At the DFT-LDA level, Zn2SSe in P3m1 (at 1 GPa) shows a lowest Γ-point phonon frequency excluding acoustic modes (imaginary reported as negative) of 31.44 1/cm.
At the DFT (PBEsol) level, BAl2N3 in P63mc shows a lowest Γ-point phonon frequency excluding acoustic modes (imaginary reported as negative) of 116.3 1/cm, a mean high-frequency relative permittivity of 4.824, a direction-averaged n(0) of 2.196 and a double refraction (n_e − n_o) of -0.014.
At the DFT (PBEsol) level, Al4LaTi in P6/mmm (under uniaxial strain of +3% in the [11-20] direction) shows a lowest Γ-point phonon frequency excluding acoustic modes (imaginary reported as negative) of 123.4 1/cm.
According to PBE+D3(BJ), AlPS4 in P-42c (under biaxial strain of +0.8% in the (001) plane) has a lowest Γ-point phonon frequency excluding acoustic modes (imaginary reported as negative) of 70.42 1/cm, a mean high-frequency relative permittivity of 4.670, a direction-averaged n(0) of 2.161 and a double refraction (n_e − n_o) of -0.025.
At the DFT (PBE) level, AlIn2PSb2 in P3m1 (constrained to the In2GaPSb2 lattice) shows a lowest Γ-point phonon frequency excluding acoustic modes (imaginary reported as negative) of 37.59 1/cm.
According to EDIP (force field), 4H-SiC in P63mc (-1.2% biaxial strain in the (0001) plane) has a lowest Γ-point phonon frequency excluding acoustic modes (imaginary reported as negative) of 206.8 1/cm.
According to DFT (PBEsol), NaCl-type OSr (under uniaxial strain of -2% in the [001] direction) has a lowest Γ-point phonon frequency excluding acoustic modes (imaginary reported as negative) of 190.2 1/cm and a mean high-frequency relative permittivity of 3.891. Measurements on unstrained OSr (Fm-3m) find an electronic permittivity of 3.31 (square of refractive index).
At the SevenNet-0 (machine-learned potential) level, LiNb2O6Rb in R32 shows a lowest Γ-point phonon frequency excluding acoustic modes (imaginary reported as negative) of -233.6 1/cm.
At the PBE+D3(BJ) level, TaAs2 in I4/mmm shows a lowest Γ-point phonon frequency excluding acoustic modes (imaginary reported as negative) of 170.3 1/cm.
At the DFT-LDA level, Ge3Sn in P3m1 shows a lowest Γ-point phonon frequency excluding acoustic modes (imaginary reported as negative) of 37.70 1/cm.
According to PET-OMAD-S (machine-learned potential), NbTa5 in Cmmm has a lowest Γ-point phonon frequency excluding acoustic modes (imaginary reported as negative) of 62.56 1/cm.
According to DFT (PBEsol), Br3CsCu2 in Cmcm has a lowest Γ-point phonon frequency excluding acoustic modes (imaginary reported as negative) of -41.33 1/cm, a mean high-frequency relative permittivity of 4.012 and a direction-averaged n(0) of 2.003.